PBE gives ordered Zr0.5Hf0.5WSi2 (Pmm2) (at 4 GPa) a density of states within about 0.2 eV of the Fermi energy of 0.365 states/eV per atom.

SevenNet-0 (machine-learned potential) predicts that Ba2ZrPbO6 (P4/mmm) (+2% uniaxial strain along [001]) has a mean atomic volume of 16.1 Å^3/atom.

PBE+U predicts that PbCrGeO5 (C2/c) has an E_f of -1.95 eV atom⁻¹.

PBE gives tetragonal BaO2 (-1% biaxial strain in the (110) plane) a computed smallest direct gap of 2.308 eV.

PBEsol gives Mg3SeTe2 (P-3m1) a direction-averaged hole mass mh (harmonic mean) of 0.315 m_e.

PBEsol predicts that ordered PbTe0.5S0.5 (Imma) has a mean atomic volume of 28.6 Å^3/atom.

SevenNet-l3i5 (machine-learned potential) gives Al4TiC4 (P-3m1) a wavenumber of the lowest-lying optical phonon at the Brillouin zone centre (negative if imaginary) of 78.18 cm-1.

r2SCAN predicts that NbSiCSn (R3m) (at 3 GPa) has a density of states within about 0.2 eV of the Fermi energy of 0.676 states/eV per atom.